compound; system; method; remark; result
α-cristobalite SiO2(101) with 4.9 single silanols per nm²; band of the symmetric C-H stretch of CH3 bonded to Si (2 modes per cell) at the reacting site after the step O-H* + SiMe3(OMe) → O-SiMe2(OMe)* + CH4, 1.6 nm² cell; r²SCAN+rVV10; "not checked against measurements; the product may have lower forms"; out-of-plane IR intensity per cell 4.8 km/mol
hydroxyl-terminated α-Al₂O₃(0001) (15.3 μ-OH/nm²); "band of the O-H stretch of hydrogen-bonded OH bonded to two Al and Ru (the higher in wavenumber of 2 such; one mode per cell) at the reacting site after the step O-H* + Ru(EtCp)2 → O-Ru(EtCp)* + EtCpH, 1.4 nm² surface cell"; GGA-PBEsol; "not checked against measurements; the product may have lower forms; rough, from few k-points"; IR intensity per cell summed over both in-plane directions 730 km/mol